With HSE06@PBE, we obtain for a sheet of Ge4SSeTe2 (+1% biaxial strain in its plane) a calculated bandgap of 0.93 eV. Calculations on zinc-blende ZnSe (F-43m) with DFT-PBEsol yield a Voigt–Reuss–Hill shear modulus of 28.66 GPa, an aggregate Young's modulus Y (VRH) of 75.04 GPa, an elastic stiffness coefficient c11 of 89.18 GPa, an elastic stiffness coefficient c12 of 53.61 GPa and an elastic stiffness coefficient c44 of 39.47 GPa. In experiments on it, the shear modulus is 29.1 GPa, the Young's modulus is 67 GPa (polycrystal, standard CVD), the C11 is 90 GPa (cubic), the C12 is 48.8 GPa (cubic ZnS structure) and the C44 is 40.6 GPa (298 K). Calculations on CSi9 (No. 119) with DFT-PBE yield an elastic stiffness coefficient c44 of 79.67 GPa. With MACE-MPA-0 (machine-learned potential), we obtain for PtIrGeSi (Pmn21) (remark: without LO-TO splitting) an ω_max(Γ) of 376 1/cm. With PET-OMat-S (machine-learned potential), we obtain for AlN (aluminum nitride) a relative total energy (P63/mmc phase taken as zero) of -114.6 meV per atom. Calculations on ordered Na1.5Li0.5ZnS2 (No. 44) (uniaxially strained by +2.4% along [100]) with DFT-r2SCAN yield a calculated smallest valence-to-conduction band gap at the same k-point of 2.092 eV. With rigid-ion Morse (force field), we obtain for Ti2ZrSnO8 (No. 82) (uniaxially strained by +2.4% along [001]) a strain-induced change in total energy of 3.252 meV per atom and a uniaxial stress σ (positive in tension) of 3.719 GPa. With r²SCAN+SOC, we obtain for AuAgPb3 (C2) a mean density of states in a window of roughly ±0.2 eV centred on E_F of 0.401 states/eV per atom. Calculations on CuAu-ordered GaSb0.5As0.5 (No. 115) (+0.8% (110) biaxial strain) with DFT-PBE yield a calculated bandgap of 0.00 eV. Measurements on unstrained GaSb0.5As0.5 (alloy, F-43m) find a band gap of 0.81 eV. Calculations on GaAl2NP2 (No. 119) with PBE+D3 yield a formation energy from the elements of -0.64 eV/atom. Calculations on TiNbCu4Al2 (No. 25) with DFT-PBEsol yield a crystal density of 6.788 g/cm3, an average nearest-neighbor distance of 2.624 Å, a cell parameter a of 3.741 Å, a b of 3.797 Å, a lattice constant c of 7.732 Å and an average nearest-neighbor distance at the 12-coordinate Cu site of 2.671 Å. Calculations on In4SiO8 (No. 12) with DFT-PBEsol yield a calculated smallest valence-to-conduction band gap at the same k-point of 1.471 eV. Calculations on an isolated sheet of MoO3 (molybdenum trioxide) with TPSS yield a CBM depth below vacuum of 6.59 eV. Calculations on TiTa2Nb3N6 (No. 8) (+6.75% shear, axes [001] and [010]) with DFT-PBEsol yield a mean density of states in a window of roughly ±0.4 eV centred on E_F of 0.367 states/eV per atom, a strain-induced change in total energy of 25.55 meV per atom and a shear stress of 11.61 GPa. With DFT-PBE, we obtain for an isolated sheet of ordered FeS0.5Se0.5 (uniaxial strain of -1.5% parallel to the shortest primitive vector) (remark: doubtful) a strain-induced change in total energy of 0.843 meV per atom. Calculations on ordered GaP0.5As0.5 (No. 115) (+0.75% shear, axes [110] and [001]) with PBE0@PBE yield a calculated bandgap of 2.27 eV. Measurements on unstrained GaP0.5As0.5 (alloy, F-43m) find a band gap of 2.05 eV.